N-covered Al(100) at a coverage of 9.4 N atoms/nm², starting from the clean surface, reaction 1/2 N2(g) → N(surface), 1.27 nm² supercell by r2SCAN+rVV10 (remark: this method missed its lab check; a rebuilt layer, which a real surface needn't reach) -> cumulative average reaction energy up to this coverage, starting from zero -2.09 eV, mean energy change of the reaction on going from 6.3 nm⁻² to this coverage -2.34 eV
initially bare Si(111), with adatoms and rest atoms (2×2), after adsorbing 10.4 Cl per nm², reaction 1/2 Cl2(g) → Cl(surface), 1.53 nm² cell by r2SCAN+rVV10 (remark: this method missed its lab check on metals; a rebuilt layer, which a real surface needn't reach) -> cumulative average reaction energy up to this coverage, starting from zero -2.51 eV, mean energy change of the reaction on going from 7.8 nm⁻² to this coverage -1.90 eV
S-covered Rh(111) at a coverage of 12.1 S atoms/nm², starting from the clean surface, reaction H2S(g) → S(surface) + H2(g), 0.75 nm² supercell by rev-vdW-DF2//r2SCAN+rVV10 (remark: r2SCAN+rVV10 missed its lab check; a rebuilt layer, which a real surface needn't reach; r2SCAN+rVV10's magnetism here may be an artefact) -> cumulative average reaction energy up to this coverage, starting from zero -1.33 eV
GaN(10-10) passivated by one NH₂ on each outermost Ga and one H on each outermost N, with 1.0 HCl per nm² adsorbed, reaction HCl(g) → HCl(surface, split or whole), 0.99 nm² supercell by r2SCAN+rVV10 (remark: not checked against measurements) -> cumulative average reaction energy up to this coverage, starting from zero -1.64 eV